Calculated properties

| crystal | symmetry | theory | remark | mixing enthalpy with respect to C2/m LiAuF4 and C2/m NaAuF4 [meV per atom] |
|---|---|---|---|---|
| NaLiAu2F8 | C2/m, monoclinic | PBE0 | doubtful: it includes the strain energy of another functional's geometry | 5.185 |